Computed values

According to r2SCAN meta-GGA, TaLiTeO6 (space group R3, no. 146) has an energy above hull of 0.0 meV/atom, a cohesive energy of 5.29 eV/atom, a density of 6.71 g/cm³ and a formation energy with spin-orbit coupling of -2.074 eV/atom.